crystal	space group	theory	energy relative to the composition-weighted average of CaF2 and CdF2 in their Fm-3m forms [meV atom⁻¹]
cubic Ca3CdF8	Pm-3m	HSE06 hybrid DFT	1.079